{"compound": "a-InGaZnO4 model prepared by cooling at 270 K/ps", "system": "In atom (bonded to 5 O at 2.08 to 2.18 Å), quenched sample no. 5, free of defects", "method": "r²SCAN with semicore states", "remark": "such values missed their lab check, which had only other elements; a learned potential made the glass", "¹¹⁵In NMR quadrupolar coupling parameter C_Q [MHz]": 256}